Simulation summary

crystal; space group; method; volume [Å³ per atom]
AuAl; P212121, No. 19; r²SCAN; 17
Li2Cu2O3; Immm, No. 71; r²SCAN; 11